Simulation summary

## YRhGe (space group Pnma)
r²SCAN results
(1/ρ)(dρ/dT) at 300 K: 0.35 % per K
electrical resistivity at 77 K: 8.8 uOhm cm
300 K resistivity of a 8 nm line along the most conductive of the three axes: 51 uOhm cm
electronic mean free path λ at T = 300 K weighted by contribution to the current: 5.2 nm
τ_Drude (300 K): 11 fs
carrier thermal conductivity at 300 K according to the Wiedemann–Franz law: 15 W/m·K

## Nb5Si3 (space group I4/mcm)
r²SCAN results
(1/ρ)(dρ/dT) at 300 K: 0.39 % per K
electrical resistivity at 77 K: 2.7 uOhm cm
electronic mean free path λ at T = 300 K weighted by contribution to the current: 7.5 nm
τ_Drude (300 K): 14 fs
carrier thermal conductivity at 300 K according to the Wiedemann–Franz law: 29 W/m·K
unscreened plasma frequency: 3.7 eV

## BaAu2 (space group P6/mmm)
r²SCAN results
(1/ρ)(dρ/dT) at 300 K: 0.34 % per K
electrical resistivity at 77 K: 4.4 uOhm cm
300 K resistivity of a 8 nm line along the most conductive of the three axes: 34 uOhm cm
electronic mean free path λ at T = 300 K weighted by contribution to the current: 14 nm
τ_Drude (300 K): 15 fs
carrier thermal conductivity at 300 K according to the Wiedemann–Franz law: 39 W/m·K

## SmIr2Ge2 (space group P4/nmm)
r²SCAN results
(1/ρ)(dρ/dT) at 300 K: 0.35 % per K
electrical resistivity at 77 K: 10 uOhm cm
300 K resistivity of a 8 nm line along the most conductive of the three axes: 49 uOhm cm
electronic mean free path λ at T = 300 K weighted by contribution to the current: 3.5 nm
τ_Drude (300 K): 6.2 fs
carrier thermal conductivity at 300 K according to the Wiedemann–Franz law: 15 W/m·K

## NbW5 (space group Cmmm)
PBEsol+SOC results
(1/ρ)(dρ/dT) at 300 K: 0.37 % per K
electrical resistivity at 77 K: 0.63 uOhm cm
300 K resistivity of a 8 nm line along the most conductive of the three axes: 16 uOhm cm
electronic mean free path λ at T = 300 K weighted by contribution to the current: 22 nm
τ_Drude (300 K): 22 fs
carrier thermal conductivity at 300 K according to the Wiedemann–Franz law: 150 W/m·K

## YZr4N4 (space group I4/m)
r²SCAN results
(1/ρ)(dρ/dT) at 300 K: 0.44 % per K
electrical resistivity at 77 K: 2.5 uOhm cm
300 K resistivity of a 8 nm line along the most conductive of the three axes: 39 uOhm cm
electronic mean free path λ at T = 300 K weighted by contribution to the current: 5.8 nm
τ_Drude (300 K): 8.8 fs
carrier thermal conductivity at 300 K according to the Wiedemann–Franz law: 23 W/m·K

## CsCl-type CuBe
r²SCAN results
(1/ρ)(dρ/dT) at 300 K: 0.43 % per K
electrical resistivity at 77 K: 0.40 uOhm cm
300 K resistivity of a 8 nm line along the most conductive of the three axes: 9.9 uOhm cm
electronic mean free path λ at T = 300 K weighted by contribution to the current: 17 nm
τ_Drude (300 K): 13 fs
carrier thermal conductivity at 300 K according to the Wiedemann–Franz law: 190 W/m·K

## Li4RhH4 (space group I4/m)
r²SCAN results
(1/ρ)(dρ/dT) at 300 K: 0.49 % per K
electrical resistivity at 77 K: 1.4 uOhm cm
300 K resistivity of a 8 nm line along the most conductive of the three axes: 21 uOhm cm
electronic mean free path λ at T = 300 K weighted by contribution to the current: 14 nm
τ_Drude (300 K): 19 fs
carrier thermal conductivity at 300 K according to the Wiedemann–Franz law: 47 W/m·K

## TbCuSb2 (space group P4/nmm)
r²SCAN results
(1/ρ)(dρ/dT) at 300 K: 0.35 % per K
electrical resistivity at 77 K: 4.0 uOhm cm
300 K resistivity of a 8 nm line along the most conductive of the three axes: 35 uOhm cm
electronic mean free path λ at T = 300 K weighted by contribution to the current: 9.7 nm
τ_Drude (300 K): 9.2 fs
carrier thermal conductivity at 300 K according to the Wiedemann–Franz law: 36 W/m·K

## β-Sn (space group I4_1/amd)
PBEsol+SOC results
(1/ρ)(dρ/dT) at 300 K: 0.34 % per K
electrical resistivity at 77 K: 2.2 uOhm cm
300 K resistivity of a 8 nm line along the most conductive of the three axes: 13 uOhm cm
electronic mean free path λ at T = 300 K weighted by contribution to the current: 9.0 nm
τ_Drude (300 K): 5.9 fs
carrier thermal conductivity at 300 K according to the Wiedemann–Franz law: 72 W/m·K

## Zr4NiP (space group P4/mcc)
r²SCAN results
(1/ρ)(dρ/dT) at 300 K: 0.36 % per K
electrical resistivity at 77 K: 14 uOhm cm
300 K resistivity of a 8 nm line along the most conductive of the three axes: 81 uOhm cm
electronic mean free path λ at T = 300 K weighted by contribution to the current: 2.4 nm
τ_Drude (300 K): 7.2 fs
carrier thermal conductivity at 300 K according to the Wiedemann–Franz law: 8.2 W/m·K

## Y3Ru4Si12 (space group Cmce)
GGA-PBEsol results
(1/ρ)(dρ/dT) at 300 K: 0.39 % per K
electrical resistivity at 77 K: 14 uOhm cm
300 K resistivity of a 8 nm line along the most conductive of the three axes: 170 uOhm cm
electronic mean free path λ at T = 300 K weighted by contribution to the current: 4.1 nm
τ_Drude (300 K): 11 fs
carrier thermal conductivity at 300 K according to the Wiedemann–Franz law: 5.9 W/m·K

## MgNb3S6 (space group P6_322)
r²SCAN results
(1/ρ)(dρ/dT) at 300 K: 0.39 % per K
electrical resistivity at 77 K: 9.3 uOhm cm
300 K resistivity of a 8 nm line along the most conductive of the three axes: 86 uOhm cm
electronic mean free path λ at T = 300 K weighted by contribution to the current: 4.4 nm
τ_Drude (300 K): 10 fs
carrier thermal conductivity at 300 K according to the Wiedemann–Franz law: 9.2 W/m·K

## SrPtGe (space group P2_13)
PBEsol+SOC results
(1/ρ)(dρ/dT) at 300 K: 0.35 % per K
electrical resistivity at 77 K: 6.8 uOhm cm
300 K resistivity of a 8 nm line along the most conductive of the three axes: 70 uOhm cm
electronic mean free path λ at T = 300 K weighted by contribution to the current: 12 nm
τ_Drude (300 K): 22 fs
carrier thermal conductivity at 300 K according to the Wiedemann–Franz law: 21 W/m·K

## TbAu2Al2 (space group P4/nmm)
r²SCAN results
(1/ρ)(dρ/dT) at 300 K: 0.35 % per K
electrical resistivity at 77 K: 3.7 uOhm cm
300 K resistivity of a 8 nm line along the most conductive of the three axes: 28 uOhm cm
electronic mean free path λ at T = 300 K weighted by contribution to the current: 7.0 nm
τ_Drude (300 K): 8.5 fs
carrier thermal conductivity at 300 K according to the Wiedemann–Franz law: 40 W/m·K

## Ag3Sn (space group Imm2)
r²SCAN results
(1/ρ)(dρ/dT) at 300 K: 0.34 % per K
electrical resistivity at 77 K: 2.0 uOhm cm
300 K resistivity of a 8 nm line along the most conductive of the three axes: 18 uOhm cm
electronic mean free path λ at T = 300 K weighted by contribution to the current: 13 nm
τ_Drude (300 K): 10 fs
carrier thermal conductivity at 300 K according to the Wiedemann–Franz law: 79 W/m·K

## Heusler DyAg2In
r²SCAN results
(1/ρ)(dρ/dT) at 300 K: 0.34 % per K
electrical resistivity at 77 K: 4.5 uOhm cm
300 K resistivity of a 8 nm line along the most conductive of the three axes: 36 uOhm cm
electronic mean free path λ at T = 300 K weighted by contribution to the current: 8.4 nm
τ_Drude (300 K): 9.8 fs
carrier thermal conductivity at 300 K according to the Wiedemann–Franz law: 36 W/m·K

## Ta4C3 (space group R3m)
PBEsol+SOC results
(1/ρ)(dρ/dT) at 300 K: 0.42 % per K
electrical resistivity at 77 K: 8.3 uOhm cm
300 K resistivity of a 8 nm line along the most conductive of the three axes: 95 uOhm cm
electronic mean free path λ at T = 300 K weighted by contribution to the current: 6.9 nm
τ_Drude (300 K): 20 fs
carrier thermal conductivity at 300 K according to the Wiedemann–Franz law: 12 W/m·K

## V2CP MAX phase (space group P63/mmc)
r²SCAN results
(1/ρ)(dρ/dT) at 300 K: 0.46 % per K
electrical resistivity at 77 K: 1.1 uOhm cm
300 K resistivity of a 8 nm line along the most conductive of the three axes: 28 uOhm cm
electronic mean free path λ at T = 300 K weighted by contribution to the current: 6.8 nm
τ_Drude (300 K): 14 fs
carrier thermal conductivity at 300 K according to the Wiedemann–Franz law: 38 W/m·K

## SrPd3Ag2 (space group P6/mmm)
r²SCAN results
(1/ρ)(dρ/dT) at 300 K: 0.34 % per K
electrical resistivity at 77 K: 2.4 uOhm cm
300 K resistivity of a 8 nm line along the most conductive of the three axes: 28 uOhm cm
electronic mean free path λ at T = 300 K weighted by contribution to the current: 19 nm
τ_Drude (300 K): 23 fs
carrier thermal conductivity at 300 K according to the Wiedemann–Franz law: 65 W/m·K

## NiAs-type NiBi (space group P6_3/mmc)
PBEsol+SOC results
(1/ρ)(dρ/dT) at 300 K: 0.35 % per K
electrical resistivity at 77 K: 2.4 uOhm cm
300 K resistivity of a 8 nm line along the most conductive of the three axes: 24 uOhm cm
electronic mean free path λ at T = 300 K weighted by contribution to the current: 8.7 nm
τ_Drude (300 K): 12 fs
carrier thermal conductivity at 300 K according to the Wiedemann–Franz law: 57 W/m·K

## LaIrSi (space group P2_13)
PBEsol+SOC results
(1/ρ)(dρ/dT) at 300 K: 0.36 % per K
electrical resistivity at 77 K: 17 uOhm cm
300 K resistivity of a 8 nm line along the most conductive of the three axes: 120 uOhm cm
electronic mean free path λ at T = 300 K weighted by contribution to the current: 4.8 nm
τ_Drude (300 K): 12 fs
carrier thermal conductivity at 300 K according to the Wiedemann–Franz law: 8.2 W/m·K

## Hf6NiSb2 (space group P-62m)
PBEsol+SOC results
(1/ρ)(dρ/dT) at 300 K: 0.35 % per K
electrical resistivity at 77 K: 8.5 uOhm cm
300 K resistivity of a 8 nm line along the most conductive of the three axes: 21 uOhm cm
electronic mean free path λ at T = 300 K weighted by contribution to the current: 4.2 nm
τ_Drude (300 K): 10 fs
carrier thermal conductivity at 300 K according to the Wiedemann–Franz law: 16 W/m·K

## rocksalt PaAs
PBEsol+SOC results
(1/ρ)(dρ/dT) at 300 K: 0.35 % per K
electrical resistivity at 77 K: 2.5 uOhm cm
300 K resistivity of a 8 nm line along the most conductive of the three axes: 25 uOhm cm
electronic mean free path λ at T = 300 K weighted by contribution to the current: 15 nm
τ_Drude (300 K): 59 fs
carrier thermal conductivity at 300 K according to the Wiedemann–Franz law: 53 W/m·K

## ZrIrSi (space group Pnma)
r²SCAN results
(1/ρ)(dρ/dT) at 300 K: 0.37 % per K
electrical resistivity at 77 K: 16 uOhm cm
300 K resistivity of a 8 nm line along the most conductive of the three axes: 88 uOhm cm
electronic mean free path λ at T = 300 K weighted by contribution to the current: 2.0 nm
τ_Drude (300 K): 5.9 fs
carrier thermal conductivity at 300 K according to the Wiedemann–Franz law: 7.5 W/m·K

## Li2PtIn (space group F-43m)
r²SCAN results
(1/ρ)(dρ/dT) at 300 K: 0.36 % per K
electrical resistivity at 77 K: 1.7 uOhm cm
300 K resistivity of a 8 nm line along the most conductive of the three axes: 23 uOhm cm
electronic mean free path λ at T = 300 K weighted by contribution to the current: 11 nm
τ_Drude (300 K): 10 fs
carrier thermal conductivity at 300 K according to the Wiedemann–Franz law: 82 W/m·K

## CaLaSn2 (space group Amm2)
PBEsol+SOC results
(1/ρ)(dρ/dT) at 300 K: 0.35 % per K
electrical resistivity at 77 K: 14 uOhm cm
300 K resistivity of a 8 nm line along the most conductive of the three axes: 46 uOhm cm
electronic mean free path λ at T = 300 K weighted by contribution to the current: 4.1 nm
τ_Drude (300 K): 11 fs
carrier thermal conductivity at 300 K according to the Wiedemann–Franz law: 10 W/m·K

## NiAs-type PtBi (space group P6_3/mmc)
r²SCAN results
(1/ρ)(dρ/dT) at 300 K: 0.34 % per K
electrical resistivity at 77 K: 2.6 uOhm cm
300 K resistivity of a 8 nm line along the most conductive of the three axes: 22 uOhm cm
electronic mean free path λ at T = 300 K weighted by contribution to the current: 9.0 nm
τ_Drude (300 K): 8.1 fs
carrier thermal conductivity at 300 K according to the Wiedemann–Franz law: 63 W/m·K

## Ba3Zn2Si4 (space group C2/m)
r²SCAN results
(1/ρ)(dρ/dT) at 300 K: 0.37 % per K
electrical resistivity at 77 K: 13 uOhm cm
300 K resistivity of a 8 nm line along the most conductive of the three axes: 77 uOhm cm
electronic mean free path λ at T = 300 K weighted by contribution to the current: 6.6 nm
τ_Drude (300 K): 15 fs
carrier thermal conductivity at 300 K according to the Wiedemann–Franz law: 8.6 W/m·K

## ZrTiN (space group Pmmn)
r²SCAN results
(1/ρ)(dρ/dT) at 300 K: 0.40 % per K
electrical resistivity at 77 K: 4.9 uOhm cm
300 K resistivity of a 8 nm line along the most conductive of the three axes: 37 uOhm cm
electronic mean free path λ at T = 300 K weighted by contribution to the current: 3.4 nm
τ_Drude (300 K): 7.9 fs
carrier thermal conductivity at 300 K according to the Wiedemann–Franz law: 18 W/m·K

## In3SbTe2 (space group Immm)
r²SCAN results
(1/ρ)(dρ/dT) at 300 K: 0.34 % per K
electrical resistivity at 77 K: 3.7 uOhm cm
300 K resistivity of a 8 nm line along the most conductive of the three axes: 27 uOhm cm
electronic mean free path λ at T = 300 K weighted by contribution to the current: 10 nm
τ_Drude (300 K): 8.5 fs
carrier thermal conductivity at 300 K according to the Wiedemann–Franz law: 41 W/m·K

## Sc3Sb2Te (space group Immm)
r²SCAN results
(1/ρ)(dρ/dT) at 300 K: 0.37 % per K
electrical resistivity at 77 K: 2.9 uOhm cm
300 K resistivity of a 8 nm line along the most conductive of the three axes: 34 uOhm cm
electronic mean free path λ at T = 300 K weighted by contribution to the current: 11 nm
τ_Drude (300 K): 17 fs
carrier thermal conductivity at 300 K according to the Wiedemann–Franz law: 35 W/m·K